amorphous SiO₂ with 4.1 OH/nm², reaction [C4H10O2Si]H* + HfCp(NMe2)3 → [C4H10O2Si]Hf(C5H5)(NMe2)2* + HNMe2 (HfCp(NMe2)3 = (cyclopentadienyl)tris(dimethylamido)hafnium) at a full inhibitor layer of butyltrihydroxysilane (bound by Si(nBu)(OH)3 + H* → SiC4H11O2* + H2O; 2.8 per nm²), less one molecule per cell,, surface cell area 1.45 nm², p = 10 Pa by transition-state theory on r²SCAN+rVV10 (remark: not checked against measurements; one patch of a glass that a learned potential made; the slab has a lower form; with estimated vibrations) -> log10 of net reaction events per site per second at 150 °C, disregarding competing reactions 4.1, log10 of net reaction events per site per second at 250 °C, disregarding competing reactions 4.1, log10 of net reaction events per site per second at 350 °C, disregarding competing reactions 4.0
amorphous Si₃N₄ film surface with NH₂ and NH site densities of 4.3 and 4.3 nm⁻², respectively, reaction Mo(CO)6 → MoC6O6(NH2)* (in which the surface's Si-N bond parts, with what it took from the surface in brackets) at a full inhibitor layer of acetylacetone (enol) (bound by Hacac + NH2* → C5H7O2* + NH3; 3.4 per nm²), less one molecule per cell,, surface cell area 1.16 nm², p = 10 Pa by transition-state theory on HSE06-D3(BJ)//r²SCAN+rVV10 (remark: not checked against measurements; an unconfirmed saddle; its edge-sharing tetrahedra may be unusually reactive; one patch of a glass that a learned potential made; the product can fall back, so it assumes a further step that takes 1 s; the slab has a lower form; with estimated vibrations) -> log10 of net reaction events per site per second at 150 °C, disregarding competing reactions -16.4, log10 of net reaction events per site per second at 250 °C, disregarding competing reactions -15.8, log10 of net reaction events per site per second at 350 °C, disregarding competing reactions -15.4
amorphous Al₂O₃ with 7.2 OH/nm², reaction O-H* + AlMe2(OiPr) → O-AlMe2* + iPrOH (AlMe2(OiPr) = isopropoxodimethylaluminium) at a full inhibitor layer of acetic acid (bound by AcOH + OH* → C2H3O2* + H2O; 5.4 per nm²), surface cell area 1.11 nm², p = 10 Pa by transition-state theory on HSE06-D3(BJ)//r²SCAN+rVV10 (remark: not checked against measurements; one patch of a glass that a learned potential made; the reference layer relaxed to a lower form; the slab has a lower form; with estimated vibrations) -> log10 of net reaction events per site per second at 150 °C, disregarding competing reactions -18.3, log10 of net reaction events per site per second at 250 °C, disregarding competing reactions -15.9, log10 of net reaction events per site per second at 350 °C, disregarding competing reactions -14.2
(2×2)-O/Ru(0001) with 1/4 ML of O at hcp sites, reaction SiMe3(NMe2) → SiMe3* + NMe2* (SiMe3(NMe2) = (dimethylamino)trimethylsilane), surface cell area 1.01 nm², p = 10 Pa by transition-state theory on optB88-vdW//r²SCAN+rVV10 (remark: r2SCAN+rVV10 missed its lab check on sticking probabilities; a higher saddle may lie on the way; with estimated vibrations) -> log10 of net reaction events per site per second at 150 °C, disregarding competing reactions 0.9, log10 of net reaction events per site per second at 250 °C, disregarding competing reactions 0.1, log10 of net reaction events per site per second at 350 °C, disregarding competing reactions -0.4, log10 of net reaction events per site per second at 450 °C, disregarding competing reactions -1.0
clean tungsten (110) surface, reaction H2 → H* + H*, surface cell area 1.13 nm², p = 10 Pa by transition-state theory on optB88-vdW//r²SCAN+rVV10 (remark: r2SCAN+rVV10 missed its lab check on barriers; assumes that the H is carried off; the adsorbed molecule has a nearly broken bond) -> log10 of net reaction events per site per second at 150 °C, disregarding competing reactions 5.2, log10 of net reaction events per site per second at 250 °C, disregarding competing reactions 5.2, log10 of net reaction events per site per second at 350 °C, disregarding competing reactions 5.1, log10 of net reaction events per site per second at 450 °C, disregarding competing reactions 5.0